First-principles data

We ran TASK on a (101) slab of CoIn2 [I4/mcm, No. 140] (slab thickness = 6.3 Å) (remark: doubtful: the cells may differ in a second way, such as a distortion that only some of them made, so their differences needn't come from the stated change) and found that its largest spin moment on one atom is 1.665 μB. When CuSiO3 [Pmma] is calculated with r2SCAN+D3(BJ) (remark: not the ground state), the largest spin moment on one atom is 0.722 μB. When a (010)-oriented slab of MgLa2IrO6 (≈8-Å-thick layer) is calculated with HSE06, the largest spin moment on one atom is 0.564 μB. When Y3TiO6 [R3] is calculated with HSEsol, the largest spin moment on one atom is 0.746 μB and the energy of mixing from Ti2O3 and Y2O3 in the R-3c structure is 26.37 meV/atom. We ran DD-RSH-CAM on In substituting for Sn in SnH2F2 [P21] (1 in 6) (remark: doubtful: differences from other cells or methods may come from unequal k-meshes, smearings or other settings) and found that its largest spin moment on one atom is 0.218 μB. When Sr3Cr2O8 [R-3m] is calculated with PBEsol (remark: doubtful: differences from other cells or methods may come from unequal k-meshes, smearings or other settings), the largest spin moment on one atom is 0.765 μB. When FePd2O6 [P-31m, No. 162] is calculated with r2SCAN, the largest spin moment on one atom is 3.462 μB. We ran LDA on a neutral native magnesium interstitial (Mg_i) in Mg2Cd4S5Se [Cm, No. 8] (calculated in a cell of 36 atoms) and found that its largest spin moment on one atom is 0.000 μB. When Co substituting for Pt (5-fold site) in GdPt2Si2 [P4/nmm] (25% Co) is calculated with HISS, the largest spin moment on one atom is 7.121 μB. When NiNbO4 [I41md] is calculated with optB88-vdW, the largest spin moment on one atom is 0.774 μB. When a (001) slab of SrAgCrTe3 [P2_1/m, No. 11] (slab thickness = 9.4 Å) is calculated with HSE06, the largest spin moment on one atom is 3.714 μB. When SrFe2O6 [P-31m, No. 162] is calculated with TASK (remark: not the ground state), the largest spin moment on one atom is 2.835 μB. We ran HSE06+D3(BJ) on VSe2 (vanadium diselenide) [Cmcm, No. 63] and found that its largest spin moment on one atom is 1.345 μB. We ran PBEsol on a (100) slab of Mn2ZrWO8 [Cmmm, No. 65] (slab thickness = 9.7 Å) (remark: not the ground state) and found that its largest spin moment on one atom is 3.923 μB. When a platinum-on-boron substitution (Pt_B) in Mg3BN3 (magnesium boron nitride) [P4/mmm, No. 123] (site fraction 1/8) is calculated with r2SCAN, the largest spin moment on one atom is 0.580 μB. When the (001) surface of Gd2S3 [Pnma] (22.6 Å film) is calculated with PBEsol, the largest spin moment on one atom is 6.931 μB. We ran optPBE-vdW on MnFeSi [P3m1, No. 156] (remark: not the ground state) and found that its largest spin moment on one atom is 2.173 μB. We ran r2SCANh on a neutral antimony vacancy (V_Sb) (next to 3 Ga and 1 In) in In2Ga3PSb4 [Cm, No. 8] (calculated in a cell of 30 atoms) and found that its largest spin moment on one atom is 0.085 μB. We ran vdW-DF2 on a neutral copper vacancy (V_Cu) in a sheet of Cu2CrS4 (calculated in a cell of 28 atoms) and found that its largest spin moment on one atom is 0.115 μB. When a (001) slab of perovskite YRuO3 (slab thickness = 10.2 Å) is calculated with HSEsol (remark: doubtful: a missing or small moment may come from starting with too little spin, or none), the largest spin moment on one atom is 0.716 μB. We ran BLYP on an iridium-on-tungsten substitution (Ir_W) in monoclinic magnesium tungsten oxide (site fraction 1/8) (remark: doubtful: differences from other cells or methods may come from unequal k-meshes, smearings or other settings) and found that its largest spin moment on one atom is 1.410 μB. When Ca2RuAgO6 [R3, No. 146] is calculated with MS1, the largest spin moment on one atom is 1.481 μB. We ran N12 on MoI3 [Pmmn] and found that its largest spin moment on one atom is 1.784 μB. When neutral aluminum on the niobium site (Al_Nb) in Nb6MnAl [Pm-3, No. 200] (calculated in a cell of 32 atoms) is calculated with r2SCAN (remark: doubtful), the largest spin moment on one atom is 2.922 μB.